FeRuPtAl (F-43m); r²SCAN; Fe-projected spin moment magnitude from a calculation with spin-orbit coupling: 3.36 μB; Ru-projected spin moment magnitude from a calculation with spin-orbit coupling: 0.91 μB; Pt-projected spin moment magnitude from a calculation with spin-orbit coupling: 0.30 μB; net spin moment μ$_{S}$ from a spin-orbit calculation: 4.53 μB per formula unit